Computed values

1. bare Ir(111), Cl atom (bonded to Hf, and to Ir of the surface; one of 3 alike) of intact adsorbed HfCl4, coverage 0.98 per nm²: PBEsol ΔSCF on r²SCAN+rVV10 geometries (remark: not checked against measurements) core-level Cl 2p3/2 binding-energy shift (relative to Cl bonded to Hf in gaseous HfCl4, after adding the adsorbate-free surface's work function) -2.07 eV
2. aqueous reaction HF + Si(OH)3(OSi(OH)(OSi(OH)3)2) → Si(OH)4 + Si(OH)3(OSiF(OH)(OSi(OH)3)), 1 M in pure H2O, no dissociation, no explicit solvent waters: r²SCAN-D4/SMD//B3LYP-D4 (remark: checked against only a few measurements; the continuum hydrates HF too weakly) Gibbs energy of reaction at 25 °C -20.0 kJ/mol
3. wurtzite gallium nitride (space group P6₃mc, #186), N antisite on the Ga site (N_Ga), total magnetization (μB): 1 for q = -1, 2 for q = -2: DD-r²SCAN (remark: the spin is unsure; such values missed their lab check) emission width at 0 K (hole capture at charge -2) 0.43 eV
4. product complex for the gas-phase abstraction reaction TiBr₄ + CH₃ → TiBr₃ + CH₃Br, doublet spin state: PBE0-D3(BJ)//ωB97X-D3(BJ) (remark: not checked against measurements) enthalpy at 298 K relative to the separated reactants -52.0 kJ/mol
5. osmium (Os) (space group P6₃/mmc, #194), unsupported 4.97-nm-thick nanosheet with (0001) faces, made, 23 ML, T = 300 K, I ∥ [11-20], atomic-sphere projection: DFT (r2SCAN) share of the ballistic conductance carried by surface states (over 75% of their weight within 5 Å of the surface) 5 %
6. Si₂H₆(ads) → SiH₃SiH₂(ads) + H(ads) on TiSi(210) (Si termination, b < c < a setting): harmonic transition-state theory on RPBE//rev-vdW-DF2 (remark: an adsorbate has partly split; the barrier may be far too high, as the path may not begin at the reactant's lowest pose) log10 of the forward rate constant in s⁻¹ (200 °C) 9.4, log10 of the forward rate constant in s⁻¹ (300 °C) 10.2, log10 of the forward rate constant in s⁻¹ (400 °C) 10.8
7. gas-phase dissociative ionization e⁻ + Nb(OEt)4 → Nb(OEt)3⁺ + OEt + 2 e⁻: r²SCAN-D4//ωB97X-D3(BJ) (remark: not checked against measurements; a structure keeps a stray imaginary mode) thermochemical threshold energy at 0 K 9.18 eV
8. SnCu₃ (space group P6₃/mmc, #194): DFT (PBEsol) (remark: not checked against measurements) product ρλ of resistivity and mean free path (constant mean free path, along a) 9.78 ×10⁻¹⁶ Ω m², product ρλ of resistivity and mean free path (constant mean free path, along c) 9.71 ×10⁻¹⁶ Ω m², product ρλ of resistivity and mean free path (constant mean free path, averaged over directions) 9.76 ×10⁻¹⁶ Ω m²
9. CH₃C(O)CCHC(CCH)CH(CH)CH₂ + O → CH₃C(O)CCHC(CCH)CH(C)CH₂ + OH reaction with all species adsorbed on Ru(10-15): harmonic transition-state theory on RPBE//rev-vdW-DF2 log10 of the forward rate constant in s⁻¹ (200 °C, per site at unit coverages) -2.3, log10 of the forward rate constant in s⁻¹ (300 °C, per site at unit coverages) 0.4, log10 of the forward rate constant in s⁻¹ (400 °C, per site at unit coverages) 2.3, log10 of the backward rate constant in s⁻¹ (300 °C, per site at unit coverages) 2.5
10. cubic diamond (carbon), B interstitial defect (Bᵢ), charge-state-specific ground-state geometry: DD-r²SCAN (remark: a doubtful state) lowest principal value of the elastic dipole (positive if it expands the crystal) (charge 0) 14.8 eV, middle principal value of the elastic dipole (positive if it expands the crystal) (charge 0) 21.2 eV, highest principal value of the elastic dipole (positive if it expands the crystal) (charge 0) 64.9 eV
11. O₂ on fluorinated wurtzite ZnO(10-10), surface F density 11.9 × 10¹⁴ cm⁻², intact molecule, surface coverage 0.75 nm^-2: rev-vdW-DF2//r²SCAN+rVV10 (remark: not checked against measurements; the surface is metastable, as it has a lower form) adsorption energy (negative if bound) -0.12 eV
12. gas-phase reaction MoO2Cl2 + HF → MoO2FCl + HCl: PBE0-D3(BJ) magnitude of the transition state's imaginary frequency 501 cm-1, F-H distance in the transition state (breaking bond) 1.274 Å, Mo-Cl distance in the transition state (breaking bond) 2.606 Å, Cl-H distance in the transition state (forming bond) 1.442 Å, Mo-F distance in the transition state (forming bond) 2.045 Å